1. methylated amorphous SiO2 with 2.8 Si-CH3/nm² and 1.4 OH/nm² (model of SiOCH), reaction O-H* + Ru(dmpd)2 → O-Ru(dmpd)* + Hdmpd (Ru(dmpd)2 = bis(2,4-dimethylpentadienyl)ruthenium) at a full inhibitor layer of (dimethylamino)trimethylsilane (bound by SiMe3(NMe2) + H* → SiC3H9* + C2H7N; 0.7 per nm²), supercell area of 1.45 nm²: r²SCAN+rVV10 (remark: one patch of a glass that a learned potential made; the slab may have a lower form) r‡(H–C) for the reacting atoms 1.36 Å, r‡(Ru–O) for the reacting atoms 2.40 Å, r‡(O–H) for the reacting atoms 1.25 Å, d(Ru–C)_TS, shortest of 5 reacting pairs 2.22 Å, longest of the 5 reacting Ru–C distances at the transition state 3.44 Å